Computed values

crystal  space group  system  theory  result
Li2MgMn3O8  R-3m  neutral H interstitial, 28-atom cell  PBEsol  total spin magnetic moment of the cell 17 Bohr magnetons; largest on-site spin moment 2.689 Bohr magnetons
ordered In<sub>0.75</sub>Ga<sub>0.25</sub>Se<sub>0.75</sub>S<sub>0.25</sub>  Cm  2D form, 2 layers  PBE+D3(BJ)  energy of cleavage 0.31 J m-2